Relaxed structures from a DFT study of Si on Ga's site at the perfect screw dislocation in GaAs (F-43m)

They can include metastable forms and reference structures, such as a clean host or a free molecule. Learned potentials proposed many of the starting structures, and made any amorphous part.

The defect in the dipole's cell (As288Ga287Si, charge +1), relaxed in r2SCAN:
576
Lattice="21.2493 -19.6576 2.0034 20.655 19.6576 -2.0062 0 0 16.0337" pbc="T T T"
Ga 30.108 10.232 -0.974
As 27.777 9.463 -0.754
Ga 13.836 6.889 -0.676
As 13.841 9.343 -0.745
As 25.471 6.17 -0.551
Ga 16.154 10.179 -0.595
Ga 23.123 10.259 -0.565
As 16.152 12.634 -0.559
Ga 25.43 13.556 -0.592
As 18.507 6.127 -0.504
Ga 20.815 6.969 -0.487
As 20.809 9.422 -0.528
As 23.115 12.715 -0.505
Ga 18.462 13.476 -0.472
Ga 18.535 3.676 -0.362
As 18.438 15.929 -0.324
Ga 20.739 16.782 -0.295
Ga 40.731 0.4 0.026
As 20.661 19.231 -0.03
Ga 5.79 0.48 0.112
Ga 30.005 0.57 0.303
As 25.697 -3.667 0.382
Ga 14.124 -2.955 0.382
As 5.688 2.92 0.385
Ga 35.987 3.612 0.429
Ga 28.007 -2.835 0.501
As 33.675 2.738 0.601
Ga 8.004 3.693 0.621
As 11.855 -3.883 0.692
As 8.008 6.16 0.735
As 30.401 -6.944 0.838
Ga 11.813 -6.299 0.771
Ga 31.285 6.947 0.903
As 10.333 9.401 0.984
As 31.288 9.405 0.98
As 9.461 -6.972 1.118
Ga 10.328 6.938 1.064
Ga 32.71 -6.149 1.201
As 28.93 6.237 1.217
Ga 12.664 10.173 1.211
As 32.696 -3.661 1.294
As 12.726 2.784 1.331
Ga 28.981 3.814 1.292
Ga 26.616 10.278 1.293
As 15.015 6.092 1.375
As 17.322 9.38 1.427
As 24.297 9.45 1.423
As 26.617 12.738 1.364
Ga 14.98 13.45 1.43
Ga 7.042 -2.769 1.527
Ga 15.028 3.635 1.521
As 21.987 6.16 1.527
Ga 17.328 6.925 1.477
Ga 24.299 6.996 1.452
Ga 19.634 10.219 1.477
As 19.624 12.673 1.528
Ga 21.934 13.513 1.524
As 4.74 -3.642 1.585
Ga 35.031 -2.925 1.585
As 26.656 2.852 1.597
As 10.714 -0.569 1.66
As 19.706 2.854 1.681
Ga 22.001 3.71 1.667
As 21.899 15.965 1.681
As 34.881 -0.48 1.907
Ga 12.947 0.369 1.918
Si 26.618 0.449 1.883
As 17.507 -0.452 2.024
As 24.401 -0.372 1.97
Ga 2.284 0.436 2.004
Ga 19.796 0.409 1.969
Ga 37.214 0.375 2.007
As 6.958 -0.335 2.096
As 20.008 -16.808 2.292
Ga 22.312 -15.955 2.308
As 22.208 -3.674 2.287
Ga 17.571 -2.904 2.275
Ga 24.521 -2.852 2.328
As 22.284 -13.501 2.445
As 19.929 -6.981 2.442
Ga 22.241 -6.138 2.446
As 15.271 -3.752 2.403
As 37.169 2.815 2.386
Ga 4.535 3.727 2.407
Ga 17.63 -12.741 2.49
Ga 24.596 -12.666 2.519
As 17.624 -10.282 2.542
As 24.592 -10.207 2.548
Ga 19.938 -9.441 2.492
Ga 15.281 -6.207 2.538
As 15.312 -13.582 2.589
As 26.91 -6.91 2.608
As 29.272 -3.632 2.616
Ga 10.613 -2.915 2.611
Ga 26.905 -9.369 2.682
As 9.176 3.011 2.723
Ga 32.493 3.648 2.739
Ga 12.966 -9.48 2.758
As 12.97 -7.03 2.772
Ga 29.24 -6.11 2.79
As 32.481 6.109 2.834
Ga 30.053 0.63 2.884
Ga 30.112 10.246 3.037
Ga 9.077 0.606 3.068
As 11.521 6.109 3.137
As 33.918 -7.032 3.199
Ga 8.29 -6.102 3.187
Ga 11.523 3.641 3.23
As 30.142 3.022 3.263
Ga 13.838 6.918 3.337
Ga 27.782 7.006 3.279
As 13.829 9.38 3.268
As 27.784 9.46 3.269
As 8.316 -3.632 3.361
Ga 31.574 -2.913 3.363
As 25.473 6.168 3.441
Ga 16.149 10.191 3.413
Ga 23.12 10.251 3.442
As 16.142 12.647 3.449
Ga 25.427 13.547 3.408
As 18.5 6.115 3.505
Ga 20.809 6.961 3.522
As 20.806 9.414 3.479
As 23.113 12.705 3.5
Ga 18.454 13.484 3.539
As 36.219 -3.753 3.57
Ga 3.545 -2.836 3.649
As 16.216 2.811 3.585
Ga 25.471 3.715 3.596
Ga 38.522 -2.905 3.697
As 23.17 2.893 3.693
Ga 18.523 3.661 3.65
As 18.424 15.939 3.688
Ga 20.727 16.79 3.719
As 27.881 -0.29 3.81
As 38.453 -0.454 3.947
As 3.387 -0.397 3.991
As 20.979 -0.423 3.985
Ga 16.266 0.373 3.967
Ga 40.748 0.402 4.001
Ga 23.252 0.456 3.979
As 20.635 19.238 3.994
As 13.94 -0.482 4.069
Ga 5.654 0.437 4.076
Ga 33.888 0.374 4.056
As 23.481 -16.773 4.287
Ga 18.828 -15.999 4.327
As 18.741 -3.725 4.292
Ga 21.039 -2.872 4.266
As 31.647 -0.569 4.319
Ga 18.764 -6.18 4.441
As 25.681 -3.647 4.401
Ga 14.079 -2.927 4.388
Ga 27.974 -2.794 4.436
As 5.71 2.905 4.396
As 18.802 -13.543 4.473
As 25.761 -13.476 4.529
Ga 21.115 -12.7 4.457
As 21.105 -10.242 4.499
Ga 23.419 -9.404 4.536
As 16.456 -7.02 4.528
As 23.409 -6.943 4.477
Ga 35.989 3.635 4.455
Ga 14.152 -12.758 4.639
Ga 16.461 -9.474 4.563
Ga 25.726 -6.115 4.569
As 33.682 2.788 4.643
Ga 28.075 -12.659 4.701
As 14.149 -10.308 4.711
As 28.075 -10.205 4.708
As 11.746 -3.664 4.678
Ga 7.997 3.83 4.682
Ga 11.761 -6.148 4.772
As 7.987 6.253 4.759
Ga 30.401 -9.428 4.938
As 30.411 -6.971 4.855
Ga 31.288 6.944 4.906
As 10.337 9.413 4.996
As 31.29 9.402 4.983
As 9.452 -6.949 5.134
Ga 10.332 6.953 5.072
Ga 32.763 -6.3 5.2
As 28.965 6.167 5.241
As 32.805 -3.883 5.282
Ga 12.663 10.183 5.254
Ga 26.604 10.287 5.297
As 12.719 2.735 5.37
Ga 28.963 3.707 5.363
As 15.01 6.074 5.38
As 17.321 9.377 5.43
As 24.294 9.44 5.427
As 26.601 12.738 5.374
Ga 7.061 -2.812 5.501
Ga 15.025 3.61 5.537
As 21.984 6.158 5.533
Ga 17.323 6.918 5.485
Ga 24.297 6.983 5.457
Ga 19.635 10.218 5.483
As 19.628 12.674 5.53
Ga 14.979 13.447 5.454
Ga 21.941 13.517 5.528
As 4.747 -3.658 5.584
Ga 35.076 -2.955 5.592
As 26.646 2.931 5.605
Ga 9.041 0.553 5.674
As 19.705 2.852 5.686
Ga 22.001 3.709 5.68
As 21.911 15.973 5.682
As 35.132 -0.504 5.93
Ga 19.79 0.404 5.94
Ga 26.714 0.497 5.86
As 17.508 -0.46 5.966
As 6.833 -0.392 6.026
As 24.43 -0.385 5.99
Ga 2.277 0.436 6.05
Ga 37.378 0.377 6.016
Ga 12.852 0.329 6.132
As 20.008 -16.809 6.295
Ga 22.311 -15.962 6.31
As 22.205 -3.685 6.306
Ga 17.563 -2.907 6.268
As 15.265 -3.76 6.383
Ga 24.503 -2.83 6.354
As 37.197 2.812 6.387
Ga 4.531 3.726 6.389
As 22.287 -13.506 6.451
Ga 17.633 -12.734 6.503
Ga 24.598 -12.667 6.527
Ga 19.938 -9.44 6.504
As 19.927 -6.983 6.456
Ga 15.28 -6.213 6.533
Ga 22.238 -6.143 6.461
As 15.318 -13.566 6.61
As 17.625 -10.277 6.556
As 24.588 -10.211 6.556
As 26.899 -6.932 6.612
As 29.218 -3.644 6.584
Ga 12.964 -9.48 6.731
Ga 26.906 -9.393 6.684
As 12.962 -7.027 6.719
As 9.171 2.867 6.655
Ga 29.216 -6.111 6.779
Ga 10.611 -3.016 6.825
Ga 32.44 3.649 6.784
As 32.463 6.111 6.85
As 31.645 -0.588 6.912
Ga 30.109 10.236 7.044
As 10.699 -0.591 7.083
As 11.506 6.103 7.141
Ga 8.269 -6.109 7.207
Ga 31.561 -3.014 7.163
Ga 11.478 3.64 7.206
As 33.911 -7.021 7.271
As 30.129 2.877 7.341
Ga 13.837 6.889 7.342
Ga 27.773 7.025 7.253
As 13.841 9.344 7.273
As 27.777 9.468 7.261
As 8.273 -3.652 7.401
Ga 16.154 10.179 7.422
Ga 23.125 10.257 7.447
Ga 25.431 13.556 7.423
As 18.509 6.125 7.513
As 25.466 6.185 7.457
Ga 20.817 6.968 7.531
As 20.809 9.422 7.488
As 16.152 12.634 7.458
As 23.115 12.714 7.509
Ga 18.461 13.476 7.545
As 36.213 -3.758 7.607
Ga 3.561 -2.828 7.65
As 16.239 2.817 7.601
Ga 25.474 3.735 7.615
Ga 38.513 -2.907 7.722
As 23.173 2.891 7.697
Ga 18.535 3.674 7.657
As 18.438 15.929 7.694
Ga 20.739 16.782 7.722
As 27.787 -0.387 7.948
Ga 33.806 0.332 7.857
Ga 23.22 0.444 7.946
As 38.447 -0.46 8.018
As 3.485 -0.384 8.004
As 20.932 -0.42 7.99
Ga 16.432 0.382 7.967
Ga 40.73 0.4 8.042
As 20.66 19.231 7.987
As 14.191 -0.504 8.055
Ga 5.79 0.481 8.129
As 23.474 -16.77 8.3
Ga 18.841 -15.99 8.336
As 18.721 -3.721 8.299
Ga 21.019 -2.869 8.269
Ga 29.992 0.563 8.316
Ga 18.752 -6.177 8.448
As 25.697 -3.659 8.407
Ga 14.125 -2.954 8.397
As 5.688 2.921 8.402
Ga 35.985 3.611 8.446
As 18.81 -13.538 8.48
As 25.764 -13.475 8.54
Ga 21.12 -12.699 8.463
As 21.108 -10.244 8.506
Ga 23.42 -9.407 8.546
As 16.441 -7.014 8.537
As 23.409 -6.951 8.487
Ga 28.008 -2.81 8.488
Ga 16.449 -9.471 8.573
Ga 25.722 -6.116 8.575
As 33.676 2.736 8.618
Ga 8.004 3.694 8.638
Ga 14.136 -12.744 8.652
Ga 28.07 -12.635 8.745
As 14.127 -10.282 8.72
As 28.075 -10.184 8.734
As 11.856 -3.882 8.709
Ga 11.814 -6.297 8.788
As 8.008 6.16 8.752
Ga 30.406 -9.41 8.948
As 30.4 -6.942 8.855
Ga 31.29 6.961 8.921
As 10.331 9.406 9.003
As 31.294 9.416 8.998
As 9.462 -6.968 9.135
Ga 10.327 6.942 9.082
Ga 32.709 -6.146 9.217
As 28.943 6.26 9.234
Ga 12.663 10.175 9.228
As 32.694 -3.659 9.311
As 12.727 2.784 9.348
Ga 28.952 3.841 9.312
Ga 26.617 10.282 9.31
As 15.016 6.092 9.392
As 17.323 9.38 9.443
As 24.297 9.457 9.438
As 26.618 12.742 9.38
Ga 14.978 13.45 9.448
Ga 7.042 -2.769 9.544
Ga 15.029 3.634 9.538
As 21.989 6.16 9.543
Ga 17.329 6.924 9.493
Ga 24.298 7.004 9.467
Ga 19.635 10.219 9.493
As 19.624 12.673 9.544
Ga 21.936 13.511 9.54
As 4.74 -3.642 9.601
Ga 35.03 -2.925 9.602
As 26.665 2.911 9.599
As 10.716 -0.568 9.676
As 19.707 2.853 9.698
Ga 22.005 3.706 9.683
As 21.9 15.964 9.698
As 34.886 -0.481 9.922
Ga 12.95 0.369 9.935
Ga 26.602 0.446 9.906
As 17.503 -0.453 10.04
As 24.34 -0.398 9.994
Ga 2.283 0.436 10.021
Ga 19.791 0.407 9.985
Ga 37.216 0.375 10.023
As 6.959 -0.334 10.112
As 20.008 -16.808 10.309
Ga 22.312 -15.955 10.324
As 22.193 -3.694 10.304
Ga 17.57 -2.904 10.292
Ga 24.49 -2.839 10.342
As 15.271 -3.752 10.42
As 37.17 2.815 10.402
Ga 4.535 3.728 10.424
As 22.284 -13.501 10.462
Ga 17.628 -12.744 10.508
Ga 24.596 -12.666 10.535
Ga 19.933 -9.447 10.509
As 19.921 -6.99 10.459
Ga 22.229 -6.149 10.463
As 15.311 -13.583 10.606
As 17.62 -10.286 10.559
As 24.592 -10.206 10.565
As 26.909 -6.907 10.624
Ga 15.282 -6.205 10.555
As 29.263 -3.624 10.627
Ga 10.614 -2.914 10.629
Ga 26.904 -9.365 10.698
As 9.176 3.011 10.74
Ga 12.969 -9.474 10.775
As 12.971 -7.026 10.789
Ga 29.237 -6.097 10.802
Ga 32.482 3.642 10.755
As 32.479 6.105 10.849
Ga 30.025 0.612 10.924
Ga 9.078 0.606 11.084
Ga 30.114 10.251 11.054
As 33.916 -7.031 11.217
Ga 8.291 -6.099 11.204
Ga 11.523 3.641 11.247
As 11.521 6.109 11.153
As 30.131 3.014 11.266
Ga 27.781 7.016 11.292
As 13.829 9.381 11.284
As 27.785 9.469 11.287
As 8.317 -3.63 11.378
Ga 31.562 -2.912 11.376
Ga 13.839 6.919 11.353
Ga 16.15 10.191 11.429
Ga 25.427 13.547 11.425
As 18.502 6.115 11.521
As 25.467 6.194 11.465
Ga 20.811 6.962 11.535
As 20.807 9.415 11.496
Ga 23.122 10.25 11.461
As 16.142 12.647 11.466
As 23.114 12.705 11.518
As 36.217 -3.753 11.587
As 16.217 2.811 11.602
Ga 25.479 3.744 11.575
Ga 18.454 13.484 11.555
Ga 38.52 -2.905 11.715
Ga 3.545 -2.836 11.665
As 23.181 2.893 11.703
Ga 18.524 3.66 11.665
As 18.424 15.939 11.705
Ga 20.727 16.789 11.735
As 27.906 -0.334 11.901
As 38.451 -0.454 11.966
As 3.387 -0.397 12.008
As 20.958 -0.424 12.012
Ga 16.269 0.373 11.986
Ga 23.228 0.446 11.971
Ga 40.747 0.401 12.019
As 20.635 19.237 12.012
As 13.942 -0.482 12.087
Ga 5.654 0.437 12.092
Ga 33.897 0.37 12.073
As 23.481 -16.773 12.304
Ga 18.828 -16 12.344
As 18.737 -3.727 12.31
Ga 21.033 -2.873 12.278
As 31.66 -0.565 12.329
As 25.688 -3.643 12.405
Ga 14.081 -2.926 12.406
As 5.71 2.905 12.412
As 18.802 -13.543 12.49
As 25.761 -13.476 12.546
Ga 21.114 -12.7 12.475
As 21.104 -10.243 12.516
As 16.454 -7.022 12.545
As 23.408 -6.945 12.492
Ga 18.761 -6.182 12.457
Ga 27.985 -2.77 12.462
Ga 35.989 3.636 12.471
Ga 16.46 -9.476 12.58
Ga 23.418 -9.405 12.552
Ga 25.721 -6.105 12.581
Ga 14.15 -12.76 12.656
Ga 28.074 -12.657 12.718
As 14.148 -10.31 12.727
As 28.075 -10.203 12.724
As 11.747 -3.662 12.695
As 33.683 2.786 12.655
Ga 7.997 3.831 12.698
Ga 11.762 -6.146 12.789
As 7.987 6.253 12.775
As 30.405 -6.959 12.873
Ga 31.288 6.943 12.919
Ga 30.398 -9.419 12.956
As 10.337 9.415 13.011
As 31.291 9.402 12.999
Ga 10.332 6.955 13.088
As 9.453 -6.945 13.152
Ga 32.76 -6.298 13.217
As 32.801 -3.882 13.296
As 28.964 6.167 13.253
Ga 12.663 10.184 13.271
Ga 26.604 10.289 13.316
As 12.72 2.735 13.386
Ga 28.961 3.707 13.36
As 15.01 6.075 13.396
As 17.321 9.377 13.447
As 26.601 12.739 13.393
Ga 7.062 -2.812 13.518
Ga 17.324 6.919 13.5
Ga 24.297 6.987 13.481
As 24.294 9.444 13.452
Ga 19.635 10.218 13.499
As 19.628 12.674 13.547
Ga 14.979 13.446 13.47
Ga 21.942 13.517 13.545
As 4.747 -3.658 13.601
Ga 35.072 -2.956 13.609
As 26.643 2.935 13.597
Ga 15.026 3.61 13.553
As 21.983 6.163 13.551
Ga 9.042 0.553 13.69
As 19.707 2.853 13.703
Ga 22.002 3.714 13.676
As 21.912 15.973 13.698
Ga 26.71 0.504 13.859
As 17.507 -0.459 13.992
As 35.132 -0.506 13.953
As 6.834 -0.392 14.042
As 24.43 -0.387 13.989
Ga 19.788 0.405 13.965
Ga 37.377 0.377 14.037
Ga 12.853 0.329 14.15
Ga 2.277 0.436 14.067
As 20.008 -16.81 14.312
Ga 22.311 -15.962 14.327
As 22.206 -3.685 14.319
Ga 17.563 -2.907 14.287
As 15.265 -3.76 14.401
Ga 24.506 -2.832 14.352
As 37.197 2.812 14.404
Ga 4.531 3.726 14.406
As 22.287 -13.507 14.468
Ga 17.633 -12.734 14.519
Ga 24.598 -12.667 14.544
Ga 19.938 -9.44 14.521
As 19.927 -6.983 14.473
Ga 22.237 -6.143 14.474
As 15.318 -13.566 14.627
As 17.625 -10.277 14.573
As 24.588 -10.211 14.573
As 26.898 -6.931 14.624
Ga 15.28 -6.214 14.55
As 29.214 -3.634 14.612
Ga 12.965 -9.481 14.748
Ga 26.906 -9.392 14.7
As 12.962 -7.027 14.736
As 9.17 2.867 14.672
Ga 29.212 -6.103 14.803
Ga 10.612 -3.016 14.842
Ga 32.447 3.646 14.793
As 31.636 -0.595 14.919
As 32.461 6.107 14.864
As 10.699 -0.591 15.1
Ga 8.269 -6.108 15.225
Ga 31.56 -3.02 15.182
Ga 11.478 3.639 15.222
As 11.506 6.102 15.156
As 33.911 -7.021 15.287
As 30.128 2.869 15.341
Ga 27.774 7.018 15.265
As 8.274 -3.652 15.419
As 36.212 -3.758 15.624
As 16.24 2.818 15.618
Ga 25.468 3.713 15.601
Ga 38.513 -2.908 15.739
Ga 3.561 -2.828 15.667
As 23.165 2.901 15.709
Ga 33.799 0.332 15.876
Ga 23.237 0.46 15.931
As 38.447 -0.461 16.038
As 3.486 -0.385 16.02
As 20.951 -0.417 16.016
As 27.755 -0.379 16.021
Ga 16.429 0.382 15.988
As 14.19 -0.504 16.074
As 23.474 -16.771 16.317
As 18.727 -3.718 16.316
Ga 21.027 -2.867 16.282
Ga 18.841 -15.99 16.353
As 18.81 -13.538 16.497
Ga 21.12 -12.699 16.48
As 21.108 -10.243 16.523
As 23.409 -6.95 16.502
Ga 18.755 -6.175 16.465
As 25.764 -13.475 16.557
Ga 16.45 -9.471 16.59
Ga 23.42 -9.408 16.563
As 16.443 -7.013 16.555
Ga 25.723 -6.126 16.591
Ga 14.135 -12.745 16.669
As 14.127 -10.284 16.736
As 28.075 -10.185 16.75
Ga 28.071 -12.636 16.762
Ga 30.407 -9.413 16.966
